Calculated properties

According to transition-state theory on RPBE//r2SCAN+rVV10, the etch step (*Si)2(*SiH)SiF + HCl(g) → (*Si)(*SiH)SiClF + *SiH (HCl breaking the Si-Si back bond) on Si(100)-(2×1) surface with every surface dimer terminated by one H per atom (1.18 nm² cell) (remark: r2SCAN+rVV10 missed its lab check on barriers) has a log10 of the reaction rate per free site (s⁻¹) from the gas at 1 Torr and 25 °C of -24.8, a log10 of the reaction rate per free site (s⁻¹) from the gas at 1 Torr and 250 °C of -12.8 and a log10 of the reaction rate per free site (s⁻¹) from the gas at 1 Torr and 600 °C of -6.3.
At the transition-state theory on RPBE//r2SCAN+rVV10 level, the etch step (*O)3TiF + HF(g) → (*O)2TiF2···*OH (HF adding across the Ti-O back bond; Ti in place of the reacting Si atom) on α-cristobalite SiO2(101) with 4.9 single silanols per nm² (1.63 nm² cell) (remark: r2SCAN+rVV10 missed its lab check on barriers) shows a log10 of the reaction rate per free site in s⁻¹ from the gas phase at 1 Torr and 25 °C of -2.4, a log10 of the reaction rate per free site in s⁻¹ from the gas phase at 1 Torr and 250 °C of -0.3 and a log10 of the reaction rate per free site in s⁻¹ from the gas phase at 1 Torr and 600 °C of 0.9.
According to transition-state theory on RPBE//r2SCAN+rVV10, the reaction H2O(g) → OH* + H* (dissociative adsorption; OH goes to the Si atom and H to the Ge atom) at the two atoms of one dimer (bare Si and bare Ge) on clean Si(001)-2x1 (2.36 nm² cell) (remark: r2SCAN+rVV10 missed its lab check on barriers) has a log10 of the reaction rate per free site in s⁻¹ from the gas at 1 Torr and 400 °C of 1.1, a log10 of the reaction rate per free site in s⁻¹ from the gas at 1 Torr and 600 °C of 1.4, a log10 of the reaction rate per free site in s⁻¹ from the gas at 1 Torr and 800 °C of 1.6, a log10 of the reaction rate per free site in s⁻¹ from the gas at 1 Torr and 1000 °C of 1.7, a log₁₀ of the first-order rate constant for reaction from the adsorbed state, in s⁻¹, at 400 °C of 9.1 and a log₁₀ of the first-order rate constant for reaction from the adsorbed state, in s⁻¹, at 600 °C of 9.9.